Al<sub>2</sub>SbAs in P-4m2, carbon interstitial (C<sub>i</sub>), ordered phase of the alloy by hybrid DFT (HSE06) → distance from the C atom to its nearest neighbour, As (charge +1) 1.82 Å, distance from the C atom to its nearest neighbour, As (charge 0) 1.83 Å, distance from the C atom to its nearest neighbour, As (charge -1) 1.91 Å